With HSE06 on r²SCAN geometries, we obtain for an O atom (bonded to 2 In and 1 Zn; 3.07 Å from the defect) at interstitial H (charge -1; as a hydroxyl; nearest metals Zn at 2.4 Å, Zn at 2.5 Å, In at 2.7 Å, In at 2.8 Å and In at 3.0 Å) in amorphous In-Zn oxide (In:Zn = 2:1) (remark: such values missed their lab check; a learned potential made the glass; metals trap two of the electrons, and in HSE06 such forms are almost never as stable as charge +1; includes a lasting rearrangement of the glass; the sign means little, as η is near 1) a ¹⁷O quadrupole coupling C_Q (eQV_zz/h) of 3.21 MHz.
Calculations on the V_Ta-Au_Ta complex in θ-tantalum nitride (P-6m2) (minimum-energy geometry along the jump path) with GGA-PBEsol (remark: a rival form or path lies close; not checked against measurements) yield a V_rel of -0.4 Å³.
Calculations on an O atom (neighbours Ga at 1.84 Å (which has 4 O), Ga at 2.08 Å (5 O), In at 2.18 Å (6 O)) in a-In–Ga–Zn–O with cation ratio In:Ga:Zn = 1:3:2 (sample 6, generated by quenching, no defect introduced, smeared by 1 eV, energy axis anchored to the peak position measured for ZnO) with LAK with a full core hole on r²SCAN geometries (remark: not checked against measurements; a learned potential made the glass) yield an O K-edge XAS cross section at the maximum of the sole peak of 1.18 Mb.
Calculations on CHCHCCHC/Ir(100) with rev-vdW-DF2 (remark: this method missed its lab check) yield a formation energy relative to CH4(g) and H2(g) of 4.09 eV.